gas-phase ion-pair formation e⁻ + Cu(nacnac)(PF3) → Cu(PF3)⁻ + nacnac⁺ (rearranged) + e⁻, nacnac: N,N'-dimethyl-2,4-pentanediiminato; ωB97M-V//ωB97X-D3(BJ) (remark: not checked against measurements); 0 K thermochemical threshold energy 7.54 eV
gas-phase DEA reaction WCl$_{4}$Br + e⁻ → WCl$_{3}$Br⁻ + Cl; CCSD(T)//ωB97X-D3(BJ) (remark: not checked against measurements; a large triples correction); 0 K thermochemical threshold energy 0.42 eV
the gas-phase dissociative ionization e⁻ + Ti(GeH3)(NMe2)3 → Ti(GeH3)(NMe2)2⁺ + NMe2 + 2 e⁻; B2GP-PLYP-D3(BJ)//ωB97X-D3(BJ) (remark: not checked against measurements; a ground state's spin is unsure); 0 K thermochemical threshold energy 9.95 eV
the gas-phase dissociative electron attachment e⁻ + BMe2(OPh) → BMe(OPh) + CH3⁻; B2GP-PLYP-D3(BJ)//ωB97X-D3(BJ) (remark: not checked against measurements); 0 K thermochemical threshold energy 4.41 eV
gas-phase dissociative ionization e⁻ + LaCp2(SH) → LaCp(SH) + Cp⁺ + 2 e⁻; B2GP-PLYP-D3(BJ)//ωB97X-D3(BJ) (remark: not checked against measurements); 0 K thermochemical threshold energy 12.84 eV
the gas-phase dissociative ionization e⁻ + PMe2(OSiMe3) → PMe2 + OSiMe3⁺ (rearranged) + 2 e⁻; CCSD(T)//ωB97X-D3(BJ) (remark: not checked against measurements); 0 K thermochemical threshold energy 10.37 eV
the gas-phase dissociative electron attachment e⁻ + HfCl2(OMe)2 → HfCl2(OMe) + OCH3⁻; CCSD(T)//ωB97X-D3(BJ) (remark: not checked against measurements); 0 K thermochemical threshold energy 3.80 eV
the gas-phase ion-pair formation e⁻ + TeH(OtBu) → Te(OtBu)⁺ + H⁻ + e⁻; ωB97M-V//ωB97X-D3(BJ) (remark: not checked against measurements); 0 K thermochemical threshold energy 9.77 eV
gas-phase ion-pair formation e⁻ + TeCl(NEt2) → TeCl⁻ + NEt2⁺ (rearranged) + e⁻; PBE0-D3(BJ)//ωB97X-D3(BJ) (remark: not checked against measurements); 0 K thermochemical threshold energy 4.81 eV
gas-phase dissociative electron attachment e⁻ + ScH(OiPr)2 → Sc(OiPr)2 + H⁻; PBE0-D3(BJ)//ωB97X-D3(BJ) (remark: not checked against measurements); 0 K thermochemical threshold energy 2.32 eV
the gas-phase ion-pair formation e⁻ + InH(NMe2)2 → In(NMe2)2⁺ + H⁻ + e⁻; CCSD(T)//ωB97X-D3(BJ) (remark: not checked against measurements; a ground state's spin is unsure); 0 K thermochemical threshold energy 8.63 eV
the gas-phase dissociative electron attachment e⁻ + Co(CO)2(NO)(SMe2) → Co(CO)2(NO)⁻ + Me2S; ωB97M-V//ωB97X-D3(BJ) (remark: not checked against measurements; spin-contaminated); 0 K thermochemical threshold energy -0.50 eV
the gas-phase dissociative ionization e⁻ + LaCl2(OEt) → LaCl(OEt)⁺ + Cl + 2 e⁻; PBE0-D3(BJ)//ωB97X-D3(BJ) (remark: not checked against measurements); 0 K thermochemical threshold energy 10.49 eV
gas-phase dissociative ionization e⁻ + MnCp(CO)(N2) → Mn(CO)(N2)⁺ + Cp + 2 e⁻; ωB97M-V//ωB97X-D3(BJ) (remark: not checked against measurements; a ground state's spin is unsure); 0 K thermochemical threshold energy 9.53 eV
gas-phase dissociative ionization e⁻ + SbMe2(NiPr2) → SbMe(NiPr2) + CH3⁺ + 2 e⁻; ωB97M-V//ωB97X-D3(BJ) (remark: not checked against measurements); 0 K thermochemical threshold energy 12.22 eV
gas-phase dissociative ionization e⁻ + Mg(EtCp)(NH2) → Mg(EtCp) + NH2⁺ + 2 e⁻; PBE0-D3(BJ)//ωB97X-D3(BJ) (remark: not checked against measurements); 0 K thermochemical threshold energy 14.49 eV
the gas-phase ion-pair formation e⁻ + MoF5(NiPr2) → MoF5⁻ + NiPr2⁺ (rearranged) + e⁻; ωB97M-V//ωB97X-D3(BJ) (remark: not checked against measurements; far from the other functionals); 0 K thermochemical threshold energy 3.04 eV
gas-phase electron-impact dissociative ionization CF$_{3}$CHFCF$_{3}$ + e⁻ → F⁺ + CF$_{3}$CHCF$_{3}$ + 2e⁻, parent molecule: 1,1,1,2,3,3,3-heptafluoropropane; CCSD(T)//ωB97X-D3(BJ); 0 K thermochemical threshold energy 21.98 eV
the gas-phase dissociative ionization e⁻ + In(OH)(Me-amd)2 → In(OH)(Me-amd) + Me-amd⁺ (rearranged) + 2 e⁻, Me-amd: N,N'-dimethylacetamidinato; r2SCAN-D4//ωB97X-D3(BJ) (remark: not checked against measurements); 0 K thermochemical threshold energy 11.28 eV
the gas-phase dissociative ionization e⁻ + SbMe2(NEt2) → SbMe(NEt2)⁺ + CH3 + 2 e⁻; ωB97M-V//ωB97X-D3(BJ) (remark: not checked against measurements); 0 K thermochemical threshold energy 8.72 eV
gas-phase dissociative electron attachment e⁻ + NbF5(SMe2) → NbF5⁻ + Me2S; PBE0-D3(BJ)//ωB97X-D3(BJ) (remark: not checked against measurements); 0 K thermochemical threshold energy -0.93 eV
gas-phase ion-pair formation e⁻ + Zr(NMe2)2 → Zr(NMe2)⁺ (rearranged) + NMe2⁻ + e⁻; CCSD(T)//ωB97X-D3(BJ) (remark: not checked against measurements; a ground state's spin is unsure); 0 K thermochemical threshold energy 9.20 eV
gas-phase dissociative ionization e⁻ + W(CO)4(NMe3) → W(CO)3(NMe3)⁺ + CO + 2 e⁻; ωB97M-V//ωB97X-D3(BJ) (remark: not checked against measurements; far from the other functionals); 0 K thermochemical threshold energy 8.26 eV
gas-phase dissociative ionization e⁻ + As(OH)(OiPr)2 → As(OH)(OiPr) + OiPr⁺ (rearranged) + 2 e⁻; r2SCAN-D4//ωB97X-D3(BJ) (remark: not checked against measurements); 0 K thermochemical threshold energy 8.94 eV